| crystal | symmetry | case | theory | remark | median of the optical transition energies [eV] |
|---|---|---|---|---|---|
| GaAgSO | P1 | ordered P1 structure with 55% unlike-atom pairs | B1WC | doubtful: a label or description may not fit the structure that was computed | 7.224 |